Computed values

SmPtSn (Pnma)
functional: r²SCAN
remark: metallic, and in good metals electrons carry most of the heat
bulk modulus divided by modulus of rigidity: 2.45
longitudinal elastic wave velocity (v$_{l}$): 3.93 km/s
shear-wave speed c$_{s}$: 2.02 km/s
average sound speed v$_{avg}$: 2.26 km/s
characteristic Debye temperature Θ: 238 K
glass limit of κ$_{lat}$: 0.55 W m-1 K-1

C$_{10}$H$_{15}$NO$_{2}$S (P2$_{1}$)
functional: r2SCAN+rVV10
bulk modulus divided by modulus of rigidity: 2.07
longitudinal elastic wave velocity (v$_{l}$): 3.63 km/s
shear-wave speed c$_{s}$: 1.96 km/s
average sound speed v$_{avg}$: 2.19 km/s
characteristic Debye temperature Θ: 318 K
glass limit of κ$_{lat}$: 1.0 W m-1 K-1

ordered CaIn$_{0.75}$Ga$_{0.25}$ (P4/mmm)
functional: r²SCAN
remark: metallic, and in good metals electrons carry most of the heat
bulk modulus divided by modulus of rigidity: 1.63
longitudinal elastic wave velocity (v$_{l}$): 4.01 km/s
shear-wave speed c$_{s}$: 2.33 km/s
average sound speed v$_{avg}$: 2.58 km/s
characteristic Debye temperature Θ: 255 K
glass limit of κ$_{lat}$: 0.53 W m-1 K-1

TaW$_{2}$B$_{4}$ (Immm)
functional: r²SCAN
remark: metallic, and in good metals electrons carry most of the heat
bulk modulus divided by modulus of rigidity: 1.57
longitudinal elastic wave velocity (v$_{l}$): 6.67 km/s
shear-wave speed c$_{s}$: 3.91 km/s
average sound speed v$_{avg}$: 4.34 km/s
characteristic Debye temperature Θ: 604 K
glass limit of κ$_{lat}$: 1.8 W m-1 K-1

Ti8BiSb2 (C2/m)
functional: r²SCAN
remark: metallic, and in good metals electrons carry most of the heat
bulk modulus divided by modulus of rigidity: 2.20
longitudinal elastic wave velocity (v$_{l}$): 4.93 km/s
shear-wave speed c$_{s}$: 2.63 km/s
average sound speed v$_{avg}$: 2.93 km/s
characteristic Debye temperature Θ: 328 K
glass limit of κ$_{lat}$: 0.80 W m-1 K-1

BaCuTe2O7 (Ama2)
functional: r²SCAN
bulk modulus divided by modulus of rigidity: 1.82
longitudinal elastic wave velocity (v$_{l}$): 5.07 km/s
shear-wave speed c$_{s}$: 2.85 km/s
average sound speed v$_{avg}$: 3.18 km/s
characteristic Debye temperature Θ: 392 K
glass limit of κ$_{lat}$: 1.0 W m-1 K-1

BaIrSn$_{3}$ (I4mm)
functional: r²SCAN
remark: metallic, and in good metals electrons carry most of the heat
bulk modulus divided by modulus of rigidity: 2.07
longitudinal elastic wave velocity (v$_{l}$): 3.76 km/s
shear-wave speed c$_{s}$: 2.04 km/s
average sound speed v$_{avg}$: 2.27 km/s
characteristic Debye temperature Θ: 226 K
glass limit of κ$_{lat}$: 0.49 W m-1 K-1

TaRhTe$_{4}$ (Pmn2$_{1}$)
functional: r2SCAN+rVV10
remark: metallic, and in good metals electrons carry most of the heat
bulk modulus divided by modulus of rigidity: 2.01
longitudinal elastic wave velocity (v$_{l}$): 2.75 km/s
shear-wave speed c$_{s}$: 1.50 km/s
average sound speed v$_{avg}$: 1.67 km/s
characteristic Debye temperature Θ: 167 K
glass limit of κ$_{lat}$: 0.36 W m-1 K-1

SrB$_{4}$O$_{6}$F$_{2}$ (P-1)
functional: r²SCAN
bulk modulus divided by modulus of rigidity: 1.09
longitudinal elastic wave velocity (v$_{l}$): 4.63 km/s
shear-wave speed c$_{s}$: 2.97 km/s
average sound speed v$_{avg}$: 3.27 km/s
characteristic Debye temperature Θ: 422 K
glass limit of κ$_{lat}$: 1.1 W m-1 K-1

Y2Al3 (Fdd2)
functional: r²SCAN
remark: metallic, and in good metals electrons carry most of the heat
bulk modulus divided by modulus of rigidity: 1.58
longitudinal elastic wave velocity (v$_{l}$): 5.98 km/s
shear-wave speed c$_{s}$: 3.50 km/s
average sound speed v$_{avg}$: 3.88 km/s
characteristic Debye temperature Θ: 409 K
glass limit of κ$_{lat}$: 0.91 W m-1 K-1

Li$_{2}$BaMg$_{2}$Si$_{2}$ (R-3m)
functional: r²SCAN
remark: metallic, and in good metals electrons carry most of the heat
bulk modulus divided by modulus of rigidity: 1.21
longitudinal elastic wave velocity (v$_{l}$): 5.71 km/s
shear-wave speed c$_{s}$: 3.58 km/s
average sound speed v$_{avg}$: 3.94 km/s
characteristic Debye temperature Θ: 416 K
glass limit of κ$_{lat}$: 0.90 W m-1 K-1

Sc$_{3}$Al$_{4}$Si$_{2}$ (P-62m)
functional: r²SCAN
remark: metallic, and in good metals electrons carry most of the heat
bulk modulus divided by modulus of rigidity: 1.67
longitudinal elastic wave velocity (v$_{l}$): 7.46 km/s
shear-wave speed c$_{s}$: 4.30 km/s
average sound speed v$_{avg}$: 4.77 km/s
characteristic Debye temperature Θ: 547 K
glass limit of κ$_{lat}$: 1.3 W m-1 K-1

CrMn$_{6}$SnN$_{2}$ (P4/mmm)
functional: r²SCAN
remark: metallic, and in good metals electrons carry most of the heat
bulk modulus divided by modulus of rigidity: 1.61
longitudinal elastic wave velocity (v$_{l}$): 5.37 km/s
shear-wave speed c$_{s}$: 3.13 km/s
average sound speed v$_{avg}$: 3.48 km/s
characteristic Debye temperature Θ: 438 K
glass limit of κ$_{lat}$: 1.2 W m-1 K-1

technetium(IV) oxide (P2$_{1}$/c)
functional: r²SCAN
bulk modulus divided by modulus of rigidity: 2.04
longitudinal elastic wave velocity (v$_{l}$): 7.18 km/s
shear-wave speed c$_{s}$: 3.91 km/s
average sound speed v$_{avg}$: 4.36 km/s
characteristic Debye temperature Θ: 587 K
glass limit of κ$_{lat}$: 1.7 W m-1 K-1

ZrRhAl (P-62m)
functional: r²SCAN
remark: metallic, and in good metals electrons carry most of the heat
bulk modulus divided by modulus of rigidity: 3.04
longitudinal elastic wave velocity (v$_{l}$): 5.67 km/s
shear-wave speed c$_{s}$: 2.71 km/s
average sound speed v$_{avg}$: 3.05 km/s
characteristic Debye temperature Θ: 352 K
glass limit of κ$_{lat}$: 0.93 W m-1 K-1

cubic double perovskite barium zinc tungstate
functional: r²SCAN
bulk modulus divided by modulus of rigidity: 2.30
longitudinal elastic wave velocity (v$_{l}$): 5.42 km/s
shear-wave speed c$_{s}$: 2.84 km/s
average sound speed v$_{avg}$: 3.18 km/s
characteristic Debye temperature Θ: 398 K
glass limit of κ$_{lat}$: 1.1 W m-1 K-1